- α-cristobalite SiO<sub>2</sub>(101) with a single-silanol density of 4.9 nm⁻², band of the antisymmetric Si-O stretch of O bonded to C and Si (mixed with the O-C stretch of CH3 bonded to O; 2 modes per cell) at the reacting site after the step O-H* + Si(nPr)(OMe)3 → O-Si(OMe)3* + C3H8, 1.6 nm² cell: rev-vdW-DF2 (remark: such values missed their lab check in r2SCAN+rVV10; the product may have lower forms) harmonic wavenumber (intensity-weighted mean) 817 cm-1